{"formula": "AsTe2", "sg": "C2, #5", "xc": "r2SCAN+rVV10", "remark": "with spin-orbit coupling", "formation energy with respect to competing phases [meV/atom]": 31}
{"formula": "Fe3Ni2", "sg": "I4/mmm", "xc": "DFT-r2SCAN", "formation energy with respect to competing phases [meV/atom]": 16, "cohesive energy Ec [eV per atom]": 4.73, "density of states at the Fermi level [per eV per atom]": 0.68}
{"formula": "BaMg(TeO3)2", "sg": "Pnma, #62", "xc": "DFT-r2SCAN", "formation energy with respect to competing phases [meV/atom]": 39}
{"formula": "Rb3ReO5", "sg": "P-1, #2", "xc": "r2SCAN0", "formation energy with respect to competing phases [meV/atom]": 36}
{"formula": "BiCuSn3Se5", "sg": "P3m1, #156", "xc": "DFT-HSE06", "remark": "with spin-orbit coupling", "formation energy with respect to competing phases [meV/atom]": 47}
{"formula": "CdSb2I2", "sg": "R-3m, #166", "xc": "r2SCAN+D4", "formation energy with respect to competing phases [meV/atom]": 39}
{"formula": "Sr7LaPt2", "sg": "R-3m", "xc": "DFT-r2SCAN", "remark": "with spin-orbit coupling", "formation energy with respect to competing phases [meV/atom]": 54}
{"formula": "CaZn2Si4As6", "sg": "P3, #143", "xc": "DFT-r2SCAN", "formation energy with respect to competing phases [meV/atom]": 274}